{"compound": "wurtzite GaN", "space_group": "#186", "system": "nearest-neighbor H_i–Ge_Ga pair, net spin moment: 1 μB for charge +1, 0 μB for charge 0, metastable defect configuration for charge 0", "method": "DD-r2SCAN", "remark": "one charge is never the lowest (negative U); the pair isn't bound at some charges; such barriers missed their lab check, and real ones can be far lower", "Marcus barrier for electron capture in charge state +1 [eV]": 0.00, "classical hole capture barrier at charge 0 from the configuration coordinate diagram [eV]": 1.32, "ΔE_b for h⁺ capture (Marcus), initial charge state 0 [eV]": 1.05}
{"compound": "corundum (Al2O3)", "system": "Ca_Al defect, overall spin moment 2 μB when the defect charge is +1, 1 μB when it is 0", "method": "HISS", "remark": "the carrier changes its orbital on the way; such barriers missed their lab check, and real ones can be far lower", "ΔE_b for h⁺ capture (Marcus), initial charge state 0 [eV]": 0.05}
{"compound": "beta-Si3N4", "system": "Fe_Si defect, overall spin moment 4 μB when the defect charge is 0, 5 μB when it is -1", "method": "HISS", "remark": "the spin is unsure; may be a broken-symmetry spin state; such barriers missed their lab check, and real ones can be far lower", "ΔE_b for h⁺ capture (Marcus), initial charge state -1 [eV]": 0.03}
{"compound": "monoclinic ZrO2", "space_group": "#14", "system": "Ru_Zr defect, net spin moment: 1 μB for charge -3, 0 μB for charge -4, metastable defect configuration for charge -3", "method": "HSE06", "remark": "one charge is never the lowest (negative U); a lower electronic state was found; the carrier changes its orbital on the way; one vibration describes it poorly; the host also self-traps holes; such barriers missed their lab check, and real ones can be far lower", "ΔE_b for h⁺ capture (Marcus), initial charge state -4 [eV]": 1.40}
{"compound": "zinc-blende GaAs", "space_group": "F-43m", "system": "interstitial Ni, net spin 1 μB at charge +1 and 0 μB at charge 0, in a metastable form at charge 0", "method": "r²SCAN", "remark": "other motions may carry the capture; one charge would lose its carrier to a band; the carrier changes its orbital on the way; one vibration describes it poorly; from an extrapolated curve; such barriers missed their lab check, and real ones can be far lower", "Marcus barrier for electron capture in charge state +1 [eV]": 0.07}
{"compound": "diamond cubic Si", "space_group": "Fd-3m", "system": "Mg on Si's site, net spin 2 μB at charge 0 and 1 μB at charge -1", "method": "r²SCAN", "remark": "the spin is unsure; the carrier changes its orbital on the way; such barriers missed their lab check, and real ones can be far lower", "Marcus barrier for electron capture in charge state 0 [eV]": 0.59, "ΔE_b for h⁺ capture (Marcus), initial charge state -1 [eV]": 0.28}
{"compound": "β-Ga2O3", "system": "Cu_Ga defect, Ga site in a shell of 6 O, mean radius 2.00 Å, charge states +1 and 0 with net moments of 3 μB and 2 μB respectively", "method": "HSE06", "remark": "the host also self-traps holes; from an extrapolated curve; such barriers missed their lab check, and real ones can be far lower", "ΔE_b for h⁺ capture (Marcus), initial charge state 0 [eV]": 0.12}
{"compound": "monoclinic HfO2", "system": "Si_Hf defect, net spin moment: 0 μB for charge 0, 1 μB for charge -1, metastable defect configuration for charge 0", "method": "r²SCAN", "remark": "one vibration describes it poorly; the host also self-traps holes; from an extrapolated curve; such barriers missed their lab check, and real ones can be far lower", "ΔE_b for h⁺ capture (Marcus), initial charge state -1 [eV]": 0.36}
{"compound": "zinc blende Si0.5Ge0.5", "system": "nearest-neighbor H_i–Sb_Si pair, alloy with ordered site occupancy, spin-only moment 0 μ_B at charge state +2, 1 μ_B at charge state +1, higher-energy metastable configuration at charge state +1", "method": "HISS", "remark": "one charge is never the lowest (negative U); the pair isn't bound at some charges; such barriers missed their lab check, and real ones can be far lower", "Marcus barrier for electron capture in charge state +2 [eV]": 0.68, "classical hole capture barrier at charge +1 from the configuration coordinate diagram [eV]": 1.10, "ΔE_b for h⁺ capture (Marcus), initial charge state +1 [eV]": 1.18}
{"compound": "alpha-quartz SiO2", "space_group": "#154", "system": "V_O defect, net spin moment: 1 μB for charge +1, 0 μB for charge 0, metastable defect configuration for charge +1", "method": "DD-r2SCAN", "remark": "one charge is never the lowest (negative U); such barriers missed their lab check, and real ones can be far lower", "ΔE_b for h⁺ capture (Marcus), initial charge state 0 [eV]": 0.12}
{"compound": "4H-SiC", "space_group": "P63mc", "system": "Be on C's site, on the quasi-cubic site of C, net spin 3 μB at charge +1 and 2 μB at charge 0", "method": "r²SCAN", "remark": "one charge is never the lowest (negative U); the same atoms are lower as another defect; the spin is unsure; such barriers missed their lab check, and real ones can be far lower", "Marcus barrier for electron capture in charge state +1 [eV]": 1.26, "classical hole capture barrier at charge 0 from the configuration coordinate diagram [eV]": 0.08, "ΔE_b for h⁺ capture (Marcus), initial charge state 0 [eV]": 0.07}
{"compound": "InGaZnO4", "space_group": "P2/m", "system": "interstitial N, with its cations ordered, net spin 1 μB at charge +2 and 2 μB at charge +1, in a metastable form at charge +2", "method": "HSE06", "remark": "one charge is never the lowest (negative U); from an extrapolated curve; such barriers missed their lab check, and real ones can be far lower", "Marcus barrier for electron capture in charge state +2 [eV]": 0.04, "classical hole capture barrier at charge +1 from the configuration coordinate diagram [eV]": 0.16, "ΔE_b for h⁺ capture (Marcus), initial charge state +1 [eV]": 0.15}
{"compound": "wurtzite AlN", "space_group": "P63mc", "system": "Be on Al's site next to a vacancy of Al, net spin 1 μB at charge -1 and 0 μB at charge -2", "method": "HISS", "remark": "the spin is unsure; may be a broken-symmetry spin state; the pair isn't bound at some charges; such barriers missed their lab check, and real ones can be far lower", "ΔE_b for h⁺ capture (Marcus), initial charge state -2 [eV]": 1.03}
{"compound": "Si2N2O", "space_group": "Cmc21", "system": "Al on Si's site, net spin 2 μB at charge +1 and 1 μB at charge 0", "method": "HISS", "remark": "from an extrapolated curve; such barriers missed their lab check, and real ones can be far lower", "ΔE_b for h⁺ capture (Marcus), initial charge state 0 [eV]": 0.10}
{"compound": "diamond-cubic Ge", "system": "Fe_Ge defect, net spin moment: 2 μB for charge 0, 3 μB for charge -1, metastable defect configuration for charge -1", "method": "DD-r2SCAN", "remark": "the spin is unsure; may be a broken-symmetry spin state; a lower electronic state was found; depends on the cell's size; other motions may carry the capture; such barriers missed their lab check, and real ones can be far lower", "ΔE_b for h⁺ capture (Marcus), initial charge state -1 [eV]": 0.13}
{"compound": "C", "space_group": "Fd-3m", "system": "F on C's site, net spin 2 μB at charge -1 and 1 μB at charge -2", "method": "HISS", "remark": "such barriers missed their lab check, and real ones can be far lower", "Marcus barrier for electron capture in charge state -1 [eV]": 0.11}